r²SCAN+D3(BJ) run on Ga7P2Sb5 [Cm], Zn replacing Ga (Zn_Ga) (site 1 of 7), 1 in 21 finished: substitution energy = 0.55 eV
DFT-LDA run on K2PbSn2Se4(010) [C2/m], 8.3 Å film finished: calculated band gap = 1.25 eV
DFT-LDA run on LiAl5O8 [P4332], neutral O vacancy (next to 3 Al and 1 Li), 56-atom cell, from the pure elements (remark: doubtful: it includes the strain energy of another functional's geometry) finished: E_form = 7.35 eV
BEEF-vdW run on Magnéli phase Ti6O11 (remark: doubtful: it includes the strain energy of another functional's geometry) finished: enthalpy of formation = -3.03 eV per atom [measured: formation enthalpy -5248.1 kJ/mol (298 K)]
DFT (PBEsol) run on Ga4BAs5 [R3m], neutral Ga antisite on the B site (Ga_B), 70-atom cell, from the pure elements finished: E_form = -2.13 eV
r2SCAN meta-GGA run on Ir3RhAl12 [Imm2] finished: Rh–neighbour distance averaged over the 11 closest atoms = 2.656 Å
DFT (PBEsol) run on Ag2CdGeS4 [Pmn21] finished: volume = 22.3 A^3/atom
DFT (PBEsol) run on NiAs-type IrSn(110), 10.4 Å film finished: N(E) within ~0.2 eV of EF = 0.435 states/eV per atom
HSE06 hybrid DFT run on PdAuBi4 [P21/c], (010) surface, 6.8 Å film finished: calculated band gap = 0.00 eV
DFT-LDA run on Mg4IrPdIn2(11-20) [P-6m2], 9.2 Å film finished: electron work function = 3.86 eV
rVV10 run on TiPtTe4 [P-3m1], neutral vacancy on the Te sublattice (V_Te) (next to 3 Pt), 24-atom cell, from the pure elements finished: E_form = 1.58 eV
r²SCAN-L run on Mo3ReS7Te [Pm] finished: N(E) within ~0.4 eV of EF = 0.267 states/eV per atom, spin polarisation of the electronic states near the Fermi level = 9.51 %, largest on-site spin moment = 0.317 μ_B